First-principles data

compound; symmetry; system; theory; remark; d_min(Ti–Ti) [Å]
Sc8TiC6; P1, no. 1; dopants on nearby sites; GGA-PBEsol; -; 2.956
TiCo7Al8; Fd-3m, no. 227; dopants far apart; r²SCAN; doubtful; 4.992